| crystal | symmetry | functional | result |
|---|---|---|---|
| NaCaMgCo2Ge2 | P4/nmm | r²SCAN+rVV10 | density 4.13 g/cm³; energy above competing phases 92 meV/atom; cohesive energy 3.58 eV/atom; states at Fermi level 0.37 per eV per atom |
| Ni3InN | P63/mmc | r²SCAN | bulk modulus 151 GPa |